We ran HSE06 at r²SCAN's lattice on interstitial F next to interstitial O in zinc-blende SiGe (space group F-43m) (an ordered alloy, charge +1, Cs symmetry) and found that its O–Si bond length at the defect (64-site supercell, single k-point) is 1.605 Å and its F–Si bond length at the defect (64-site supercell, single k-point) is 1.666 Å.
We ran r²SCAN+rVV10 on a surface O atom (bonded to Si, and to Zn of the adsorbate; 0.2 Å below the adsorbate-free surface's top heavy atom) beside the adsorbed product of the step O-ZnMe* + O3 → O-Zn(OOOMe)* (earlier: ZnMe2 binds at O-H and loses Me as CH4) on α-cristobalite SiO2(101) surface with 4.9 single silanol groups per nm² (adsorbed at an areal density of 0.61/nm²) (remark: the product may have lower forms) and found that its O–Si bond length is 1.58 Å and its O–Zn bond length to the adsorbate is 1.80 Å.
We ran r²SCAN on O substituting for C complexed with O substituting for C in 4H-silicon carbide (space group P63mc, #186) (4H host, C1-symmetric defect of net charge -1) and found that its length of the shortest O–Si bond at the defect center is 1.671 Å, its avg. O–Si separation (2 Si neighbours, O of the defect more distant from its closest Si) is 1.770 Å and its total magnetic moment (spin contribution) is 1 μ_B.